Simulation summary

compound & symmetry & system & method & remark & result \\
\hline
Mn3AlB4 & Pmmm, #47 & -2% (001) biaxial strain & GGA-PBEsol & - & volume 8.1 Å³ per atom \\
Au6InAl & P4/mmm & - & MACE-MPA-0 (machine-learned potential) & - & formation energy -0.15 eV per atom \\
ilmenite-type zinc metagermanate & R-3, #148 & -2.25% (11-20) biaxial strain, out-of-plane dimension fixed & HSE06 hybrid DFT & - & calculated smallest direct gap 4.917 eV; median energy of the optical transitions 12.82 eV \\
SrZnSn & P-6m2, #187 & - & HSE06 hybrid DFT & doubtful & mean Fermi velocity 4.465 10⁵ m/s \\